Simulation summary

Ag2HfTiO5 [P-1] by DFT-r2SCAN → ΔH_f -2.4 eV per atom
Hf2N2Ni [No. 139] by DFT-r2SCAN → ρ 12.62 g/cm^3, cohesive energy (E_coh) 6.95 eV per atom, N(E_F) 0.332 per eV per atom